Simulation summary

Within r2SCAN+rVV10, the ligand transfer F* + HCOOH → HCOO* + HF, which hands HCOO to a top Zr atom (originally bonded to 6 F) on beta-ZrF$_{4}$ (100) (surface area of 1.54 nm² per cell) (remark: the saddle may be that of another motion) is found to have an O-Zr separation at the saddle point (bond formed in the reaction) of 1.96 angstrom, a H-F separation at the saddle point (bond formed in the reaction) of 0.95 angstrom, a H-O separation at the saddle point (bond broken in the reaction) of 2.50 angstrom, a F-Zr separation at the saddle point (bond broken in the reaction) of 2.36 angstrom and an ω$_{imag}$ at the TS, lower bound on its absolute value of 167 cm^-1.